Task: estimate the BEEF-vdW result for monoclinic Mn₆S₄SeTe (Cm) (remark: not the ground state; doubtful: it includes the strain energy of another functional's geometry).
Answer: formation energy -0.53 eV/atom

Task: estimate the r²SCAN+D3(BJ) result for C28H24N2O4S4 (P-1) (at 1.5 GPa).
Answer: electron effective mass 1.75 m_e

Q: What does PET-MAD-S 1.6 (machine-learned potential) give for orthorhombic LuNiIn₂ (Cmcm) (+2.4% biaxial strain parallel to (001))?
A: The energy relative to the unstrained cell is 6.374 meV/atom and the mean in-plane stress, positive in tension is 2.174 GPa.

Task: estimate the rev-vdW-DF2 result for monoclinic Pb₂HgS₂Cl₂ (C2/m).
Answer: bulk modulus 23 GPa